Calculated properties

* monoclinic gallia, iron dopant on a gallium site adjacent to a fluorine dopant on an oxygen site (FeGa–FO), in its lowest form at each charge: DD-r²SCAN (remark: the pair may not be bound; the supercell may bias an open shell's anisotropy; not checked against measurements) lowest eigenvalue of the elastic dipole tensor in charge state +2, with the Fermi level at the VBM (positive for lattice expansion) -2.4 eV, intermediate principal double-force moment of the defect (elastic dipole, positive = expansive), charge +2, Fermi level at the top of the valence band 1.4 eV, highest elastic dipole principal value for the defect with charge +2, Fermi level at the top of the valence band (expansion positive) 6.6 eV
* hexagonal cobalt metal (P6_3/mmc), step along [-12-10] on the (10-10) surface, unreconstructed, terrace ending in a close pair of planes, one layer high, from the vicinal (40-41) surface with terraces 15.8 Å wide, second lowest-energy edge termination in PBEsol, whose least coordinated atom is Co with 6 neighbours: LDA on rescaled PBEsol geometries (remark: such dipoles came out smaller than the few measured ones) dipole moment per step-edge period μ_step (positive for a work function decrease) 0.206 D
* β-ZrF4(100) with one added ZrF4 unit, reaction Zr* + DME(g) → Zr(DME)* (DME = 1,2-dimethoxyethane) at the added Zr atom (originally bonded to 6 F), 1.54 nm² cell: r²SCAN+rVV10 (remark: not checked against measurements) reaction energy ΔE for taking up the ligand -2.34 eV
* CH3CH2I adsorbate on Ru(0001) predosed with 0.6 p-cymene per square nanometre, 1.59 nm² cell, cymene: p-cymene: rev-vdW-DF2 (remark: this method missed its lab check on clean surfaces) binding energy to the surface (negative if bound) -1.34 eV
* Al(C2H5) on aluminum-terminated D0₂₃-structured ZrAl3(110): rev-vdW-DF2 d_min(Al_ads-Al_surf) 2.56 Å, Al-C bond length of the adsorbed species 2.00 Å, C-H bond length of the adsorbed species 1.10 Å, adsorbate C–C bond length 1.53 Å
* amorphous multicomponent oxide with In, Ga and Zn cations in a mole ratio of 2:3:1, Ga atom (bonded to 5 O; 2.58 Å from the defect) at an O vacancy (charge 0; the missing O was bonded to 2 In and 2 Ga; nearest metals Ga at 1.7 Å, In at 1.9 Å, Ga at 2.6 Å, In at 2.7 Å and Ga at 3.6 Å): r2SCAN meta-GGA (remark: such values missed their lab check; a learned potential made the glass) ⁷¹Ga quadrupole coupling constant (C_Q) 24.1 MHz, asymmetry ηQ of the quadrupole coupling tensor 0.45
* O2 as a molecular interstitial in an amorphous oxide with cation composition In:Ga = 1:5, at a site beside a void where it rests at charge 0 as a triplet O2 molecule, with O bonded to no metal, and O bonded to no metal: r2SCAN meta-GGA (remark: a learned potential made the glass; not checked against measurements, and a related check on crystals missed; one site in one model) effective correlation energy U 0.60 eV
* polar Pca2₁ Hf0.5Zr0.5O2 with cation-site fractions of 6.25% Sr and 12.5% Nb, stress-free, one quasi-random Hf13Zr13Nb4Sr2O64 cell, uniform polarization reversal through the tetragonal structure: DFT (PBEsol) (remark: not checked against measurements; probably an upper bound) polarisation switching barrier 38.8 meV per formula unit
* hexagonal lanthanum(III) oxide, nitrogen dopant on an oxygen site (NO), net spin 0 μB at charge +7 and 1 μB at charge +6, in a metastable form at charge +6: HISS + one-dimensional multiphonon theory with HSE06 coupling (remark: it has rearranged away from the named sites; one charge is never the lowest (negative U); an unsure charge correction; from an extrapolated curve; other routes probably dominate; such values missed their lab check badly, and real capture can be far faster) electron capture cross section by direct multiphonon emission at room temperature for the defect in charge state +7 2.2e-15 cm²
* amorphous In-Ga-Zn oxide (In:Ga:Zn = 3:1:1), O atom (bonded to 2 In and 1 Ga; 3.90 Å from the defect) at an O vacancy (charge 0; the missing O was bonded to 2 In and 2 Zn; nearest metals Zn at 1.4 Å, Zn at 1.5 Å, In at 2.4 Å, In at 2.6 Å and Zn at 3.6 Å): HSE06 on r²SCAN geometries (remark: such values missed their lab check; a learned potential made the glass) ¹⁷O quadrupole coupling constant (C_Q) 6.30 MHz
* Ge dangling bond (backed by two Ge and one Si) with added SH near the interface of SiO2 on relaxed Si0.25Ge0.75(001), 0.5 Å into the Si0.25Ge0.75 from interface 2: r2SCAN meta-GGA (remark: one site in one model; its depth differs with its charge; this method missed its lab check) relaxed S-H bond length, charge 0 1.342 Å, harmonic-approximation S-H stretch wavenumber ν̃ at q = 0 2685 cm-1, anharmonic S–H stretching frequency, charge state 0 2590 cm-1, harmonic vibrational frequency of the S-D stretch, charge 0 1928 cm-1, S-D local vibrational mode (LVM) frequency with anharmonic correction, charge state 0 1879 cm-1
* pristine (10-10) face of GaN, ordered monolayer of the phosphonic acid C2H7O3P (R-PO(OH)2 → RPO3H* + H*, R = ethyl, H* on a surface anion), 2.43 molecules per nm², 2 per cell: rev-vdW-DF2 (remark: this kind of calculation missed its lab check; protons moved, so the layer isn't quite the equation's product) film thickness from the topmost atom of the uncoated substrate to the topmost atom of the monolayer, ignoring hydrogen 4.1 Å